DFT results

Compound, Space group, System, Theory, Remark, Result, experiment
(110) cubic gallium mononitride surface, -, film 4.8 angstroms in thickness, PBEsol, -, ionization energy 5.63 eV, GaN (P63mc): ionisation energy = 7.5 eV (p-type; sum of electron affinity and band gap)
tantalum tungsten molybdenum selenide (TaWMo2Se8), #25, "neutral Se-site vacancy (site 1 of 4), supercell size: 24 atoms", LDA, -, density of states within about 0.4 eV of the Fermi level 0.372 states/eV per atom, -
beta-Sn, I41/amd, "(100) surface, 8.9 Å film", PBE, -, work function 4.13 eV, work function = 4.4 eV ((100) face)
BaNCSCl, P21/m, "(010) surface, 4.6 Å film", r2SCAN, -, electron affinity 2.03 eV, -
lanthanum yttrium phosphide (LaY3P4), #139, "(100) face, film 11.6 angstroms in thickness", PBE, -, work function 3.83 eV, -
Hf2TiCN2, P3m1, -, PBEsol, -, volume 11.0 Å³/atom, -
(110) CoGeRuSi surface, #99, film 4.4 angstroms in thickness, PBEsol, -, mean distance to the nearest neighbour 2.344 Å; distance between the film's outermost nuclei 2.754 Å; shortest distance between two atoms 2.215 Å, -
Ag2Cu3Se4, P-43m, "neutral Ag vacancy (site 2 of 2), 36-atom cell", PBEsol, -, density of states within about 0.4 eV of the Fermi level 0.697 states/eV per atom, -
ordered Sc0.5In0.5N, #156, -, r2SCAN+D3(BJ), -, shear modulus (Hill average) 49.71 GPa; Young's modulus (Hill average) 133.8 GPa; elastic constant C11 234.4 GPa; elastic constant C12 129.7 GPa; elastic constant C13 111.9 GPa; elastic constant C33 161.1 GPa, -
ordered Hf0.5Zr0.5O2, #59, -, HSE06@PBE, -, computed band gap 6.25 eV, -
hafnium zirconium tantalum sulfide (HfZrTaS6), #8, "two-dimensional crystal, 2-layer", optB88-vdW, -, density of states within about 0.2 eV of the Fermi level 0.317 states/eV per atom, -
ordered MgS0.875Se0.125, #156, "P dopant on a S site (site 3 of 7), x_P = 4.76%", mBJ, -, net spin moment of the cell 1 μB; largest spin moment on one atom 0.372 μB, -
(0001) ilmenite-type zinc tin trioxide surface, -, film 14.0 angstroms in thickness, PBEsol, -, ionization energy 6.96 eV, -
Mo2S3Se, P3m1, "neutral Mo vacancy (next to 6 S), 24-atom cell, from the pure elements", PBE+D3(BJ), -, formation energy 6.87 eV, -
Ir2P, Fm-3m, "(111) surface, 16.1 Å film", PBE, -, work function 5.00 eV, -
MoN (molybdenum mononitride), #194, "neutral Mo-site vacancy (site 2 of 2), 32-atom host supercell, Mo-rich regime", PBE, -, formation energy -0.09 eV, -
ordered Sb2Se1.5TeS0.5, #6, -, PBE+D3, doubtful: it includes the strain energy of another functional's geometry, formation energy -0.36 eV/atom, -
calcium cobalt arsenide (CaCo2As2), #139, -, PET-OMat-S (machine-learned potential), -, volume 16.5 Å³/atom, -
vanadium tin hydride (VSnH), #187, "(11-20) face, film 8.1 angstroms in thickness", revPBE, -, work function 3.73 eV, -
Pt5S4Se6, P1, "neutral Pt vacancy (site 1 of 5), 30-atom cell, from the pure elements", MS2, doubtful: it includes the strain energy of another functional's geometry, formation energy 3.13 eV, -
Au3Li intermetallic, #221, -, revPBE, doubtful, density of states within about 0.4 eV of the Fermi level 0.248 states/eV per atom, -
magnesium tin bromide (MgSn2Br6), #162, "neutral Sn-site vacancy, 27-atom cell, μi = μi(pure element)", SevenNet-l3i5+D3(BJ) (machine-learned potential), -, formation energy 1.30 eV, -
PtNi2 intermetallic, #139, "(110) face, film 3.7 angstroms in thickness", PBEsol, -, mean distance to the nearest neighbour 2.386 Å; distance between the film's outermost nuclei 1.902 Å; shortest distance between two atoms 2.325 Å, -
calcite calcium carbonate, -, -, PBEsol, -, static dielectric constant 8.7, "static permittivity = 8 (calcite, 300 K)"
GeSc2TeS3, Imm2, -, PBE, -, computed band gap 0.00 eV, -
ordered Ga0.2Al0.8As, #44, "neutral As-site vacancy (next to 2 Al and 2 Ga), 30-atom cell, μi = μi(pure element)", PBE+D4, doubtful: it includes the strain energy of another functional's geometry, formation energy 3.72 eV, -
L12 Rh3Ti, -, "neutral Rh-site vacancy, supercell size: 32 atoms", PBEsol, -, density of states within about 0.4 eV of the Fermi level 0.912 states/eV per atom, -
HLuS, #129, "neutral interstitial H, supercell size: 24 atoms", WC, -, computed widest gap near the Fermi level 0.297 eV; computed gap between filled and empty levels 0.000 eV, -
damiaoite (In2Pt), -, "Bi dopant on an In site, sublattice concentration 1/16", PBE, -, density of states within about 0.4 eV of the Fermi level 0.426 states/eV per atom, -
HfTiSn2S8, P3m1, "Ga substituting for Sn (site 1 of 2), 1 in 6", PBE+D3(BJ), -, lattice constant a 3.570 Å; lattice constant c 22.46 Å; mean distance from the doped site to its 6 nearest neighbours 2.468 Å; change in volume per atom -2.700 %, -
SnPbTe2, R-3m, "I substituting for Te, 1 in 14", PET-OMat-S (machine-learned potential), -, substitution energy -0.07 eV, -
(11-20) C2SiW surface, #160, film 9.3 angstroms in thickness, WC, doubtful: it includes the strain energy of another functional's geometry, surface energy 2.28 J/m2, -